DFT results

## AlB3N2As2 [R3m, No. 160]
BLYP results
N(E) within ~0.2 eV of EF: 0.023 states/eV per atom

## TaGeSi [I4mm], +1.5% biaxial strain in the (001) plane
DFT (PBEsol) results
N(E) within ~0.2 eV of EF: 0.286 states/eV per atom
average Fermi velocity: 7.636 10⁵ m/s
strain energy per atom: 7.354 meV per atom
direction-averaged in-plane stress σip (positive for tension): 5.295 GPa

## PtZrSb2Br2 [Pm, No. 6]
rev-vdW-DF2 results
N(E) within ~0.2 eV of EF: 0.407 states/eV per atom

## NbSF2 [P4/mmm, No. 123]
MS2 results
N(E) within ~0.2 eV of EF: 0.472 states/eV per atom
average Fermi velocity: 4.892 10⁵ m/s

## θ-TaN [P-6m2]
DFT (PBE) results
N(E) within ~0.2 eV of EF: 0.034 states/eV per atom
isotropic shear modulus μ (Hill approximation): 240.2 GPa
E_Hill: 582.8 GPa
C11: 634.1 GPa
C12: 201.7 GPa
C13: 143.0 GPa
measured: TaN (ε, P-62m): Young's modulus = 575.65 GPa (293 K)

## NbZrBa2O6 [P4/mmm, No. 123], +2% uniaxial strain parallel to [100]
r²SCAN+SOC results
N(E) within ~0.2 eV of EF: 0.236 states/eV per atom

## PbCa3 [Pm-3m, No. 221], (110) biaxial strain, ε = +1%
WC results
remark: doubtful: the average over energy may be far from the value at the Fermi level itself, and can even change the other way
N(E) within ~0.2 eV of EF: 0.750 states/eV per atom
average Fermi velocity: 1.691 10⁵ m/s

## MoTaSb2Cl2 [P-6m2, No. 187]
PBE+D3(BJ) results
N(E) within ~0.2 eV of EF: 0.594 states/eV per atom

## ZrHfCN [R3m, No. 160], -2.25% biaxial (0001) strain at constant perpendicular cell length
DFT-LDA results
N(E) within ~0.2 eV of EF: 0.234 states/eV per atom
average Fermi velocity: 8.593 10⁵ m/s

## Zn2AsBr [R-3m, No. 166]
DFT (PBE) results
N(E) within ~0.2 eV of EF: 0.201 states/eV per atom
average Fermi velocity: 7.036 10⁵ m/s
C11: 75.59 GPa
C12: 55.96 GPa
C13: 38.35 GPa
C33: 93.51 GPa

## Li2Mg [Fd-3m, No. 227], (001) biaxial strain, ε = -1%
DFT-LDA results
N(E) within ~0.2 eV of EF: 0.518 states/eV per atom
strain energy per atom: 0.672 meV per atom
direction-averaged in-plane stress σip (positive for tension): -0.545 GPa

## Mn2PtNi5 [Pmmm], +2% uniaxial strain along [100]
WC results
N(E) within ~0.2 eV of EF: 1.129 states/eV per atom
spin polarization ratio near the Fermi energy: 16.20 %
highest spin moment of any atom: 3.103 μB